compound, symmetry, system, method, remark, N(E) within ~0.2 eV of EF [states/eV per atom]
V3AsN, Cmcm, "(110) surface plane, 11.7 Å film", optB88-vdW, "doubtful: the cells may differ in a second way, such as a distortion that only some of them made, so their differences needn't come from the stated change", 0.744
CuRu3Ta2Ti2, R3m, "(11-20) surface plane, 4.4 Å film", r2SCAN, -, 0.937